Simulation summary

crystal  space group  system  functional  remark  result
Se4 Sn1 Zr1  I4̄, tetragonal  -  PET-OMat-S (machine-learned potential)  doubtful: it relaxed to a cell whose proportions differ from the given one's by over 8%  volume 34.8 Å³ per atom
CoIrAl2  P4/mmm  3 + 3 superlattice  DFT (r2SCAN)  -  density of states within about 0.4 eV of the Fermi level 0.233 states/eV per atom; spin polarisation near the Fermi level 34.50 %; largest spin moment on one atom 0.542 μB
ordered CuCNSe₀.₅S₀.₅  Pm, monoclinic  superlattice with a 1 + 1 repeat  DFT (LDA)  -  theoretical band gap 1.75 eV
Li1 Mg2 Y1  P4/mmm, tetragonal  superlattice with a 4 + 4 repeat  DFT (PBEsol)  -  volume 23.6 Å³ per atom
C1 Mg1 Zn1  P4/nmm, tetragonal  superlattice with a 1 + 1 repeat  DFT (PBEsol)  -  hole mass (harmonic mean over directions) 0.235 m_e; median energy of the optical transitions 4.298 eV
Li2LaBiSe4  P2/m  -  PET-OMat-S (machine-learned potential)  -  shear modulus (Hill average) 18.71 GPa; Young's modulus (Hill average) 47.88 GPa; Poisson's ratio (Hill average) 0.280; longitudinal speed of sound in a polycrystal 3.320 km/s; transverse speed of sound in a polycrystal 1.836 km/s; elastic Debye temperature 207.3 K
Ag1 Mg1 Sr2  P2₁/m, monoclinic  -  AM05  doubtful: it includes the strain energy of another functional's geometry  energy of formation -0.11 eV per atom
Cl1 Cr1 S1  -  freestanding sheet  rVV10  doubtful  electron affinity 4.99 eV
Co1 Fe2 Ni4 W1  P4/mmm, tetragonal  superlattice with a 1 + 1 repeat  TPSS  -  net moment 0.81 μB per atom
ordered SnZn₀.₅Cd₀.₅Te₂  P3m1, trigonal  superlattice with a 2 + 2 repeat  DFT (LDA)  -  volume 32.5 Å³ per atom
Ru1 Sc2  P4/mmm, tetragonal  -  vdW-DF-cx  doubtful: it includes the strain energy of another functional's geometry  energy of formation -0.41 eV per atom
Cu2 Ge1 S3  Imm2, orthorhombic  -  SCAN  -  density of states within about 0.4 eV of the Fermi level 0.116 states/eV per atom
Pt3 Ti2  Cmcm, orthorhombic  -  DFT (r2SCAN)  -  energy of formation -1.01 eV per atom
Ge1 P1  -  freestanding sheet, parallel bilayer, P-on-P stacking  DFT (LDA)  -  binding energy of the two layers 0.072 J/m²
IrRh2Ga3  P4/mmm  -  DFT (PBEsol)  -  volume 13.5 Å³ per atom
HfTiZnN  P2/c  2 + 2 superlattice  PET-OMAD-S (machine-learned potential)  -  energy of formation -1.12 eV per atom
Mo3 Nb1  P4/mmm, tetragonal  -  DFT (PBEsol)  -  energy of formation -0.09 eV per atom
Ag2Sb2TeSe  Pmc21  1 + 1 superlattice  DFT (PBEsol)  -  energy of formation -0.01 eV per atom
Ir2 Rh2 Ta1 Ti1 Zn2  P4̄m2, tetragonal  superlattice with a 1 + 1 repeat  OFR2  doubtful: the average over energy may be far from the value at the Fermi level itself, and can even change the other way  density of states within about 0.4 eV of the Fermi level 0.307 states/eV per atom
Te4 V1 Zr1  P3̄m1, trigonal  superlattice with a 2 + 2 repeat  DFT (LDA)  -  net moment 0.20 μB per atom
PbZnSe2  -  sheet, two layers, parallel, Se over a hollow  rev-vdW-DF2  -  density of states within about 0.2 eV of the Fermi level 0.387 states/eV per atom; binding energy of the two layers 0.478 J/m²
ordered Y₃Zn₀.₅Cd₀.₅N  Pmma, orthorhombic  superlattice with a 2 + 2 repeat  DFT (PBEsol)  -  density of states within about 0.4 eV of the Fermi level 0.909 states/eV per atom
ordered Mg₀.₇₅Zn₀.₂₅Se  P4̄3m, cubic  -  DFT (PBEsol)  -  highest zone-centre vibration of the computed cell 305.0 cm⁻¹; median energy of the optical transitions 5.660 eV; Poisson's ratio (Hill average) 0.351; longitudinal speed of sound in a polycrystal 4.457 km/s; transverse speed of sound in a polycrystal 2.136 km/s; elastic Debye temperature 244.0 K
orthorhombic Ti₃Sn  -  -  WC  doubtful: it includes the strain energy of another functional's geometry  energy of formation -0.34 eV per atom
Pt3Cu2  R-3m  -  MACE-MPA-0 (machine-learned potential)  -  shear modulus (Hill average) 65.72 GPa; Young's modulus (Hill average) 178.4 GPa; elastic constant C11 337.1 GPa; elastic constant C12 163.7 GPa; elastic constant C13 145.6 GPa; elastic constant C33 303.3 GPa
B1 C1 Ni2  Amm2, orthorhombic  superlattice with a 3 + 3 repeat  DFT (r2SCAN)  -  volume 8.1 Å³ per atom
Mo3 Nb1 Ta1 Ti1  P2/c, monoclinic  superlattice with a 2 + 2 repeat  DFT (PBEsol)  -  density of states within about 0.4 eV of the Fermi level 0.960 states/eV per atom
Ni2AlSiGe2  P1  -  DFT (r2SCAN)  -  volume 13.8 Å³ per atom
Co2 Si2 Zr1  I4/mmm, tetragonal  -  DFT (r2SCAN)  -  volume 13.3 Å³ per atom
ScInTe2  P-3m1  1 + 1 superlattice  optPBE-vdW  -  volume 32.3 Å³ per atom
In1 Sb2 Te4  -  freestanding sheet  r2SCAN+D3(BJ)  -  energy of formation -0.14 eV per atom
Mo1 P1  P6₃/mmc, hexagonal  -  r2SCAN-L  -  density of states within about 0.4 eV of the Fermi level 0.440 states/eV per atom